Simulation summary

PW91 run on Nb2VN3 [P-3m1], at 1.5 GPa finished: density of states within about 0.2 eV of the Fermi level = 0.604 states/eV per atom
DFT-PBE run on tetragonal Nb4N3, strained +3.6% in shear between [110] and [001] finished: density of states within about 0.2 eV of the Fermi level = 0.400 states/eV per atom, energy relative to the unstrained cell = 4.701 meV/atom, shear stress = 3.508 GPa
DFT-PBEsol run on In3Au [Pm-3n, cubic], keeping the AuTl3 lattice finished: density of states within about 0.2 eV of the Fermi level = 0.396 states/eV per atom
TPSS run on HfZrSiGe [Pmmm, orthorhombic], keeping the ZrTiSiGe lattice finished: density of states within about 0.2 eV of the Fermi level = 0.415 states/eV per atom, mean Fermi velocity = 4.257 10⁵ m/s
DFT-PBE run on Co3Ir4Ru [P2, monoclinic], strained +6.75% in shear between [001] and [010] finished: density of states within about 0.2 eV of the Fermi level = 1.383 states/eV per atom, spin polarisation near the Fermi level = -2.46 %, largest spin moment on one atom = 1.455 μB
PW91 run on NiAs-type MoN, strained +6.75% in shear between [1-100] and [11-20] finished: density of states within about 0.2 eV of the Fermi level = 0.516 states/eV per atom, mean Fermi velocity = 6.495 10⁵ m/s, energy relative to the unstrained cell = 28.07 meV/atom, shear stress = 12.65 GPa
vdW-DF-cx run on NiZn [R-3m] finished: density of states within about 0.2 eV of the Fermi level = 0.763 states/eV per atom
DFT-PBEsol run on fluorite-type LaH2 finished: density of states within about 0.2 eV of the Fermi level = 0.315 states/eV per atom, mean Fermi velocity = 5.123 10⁵ m/s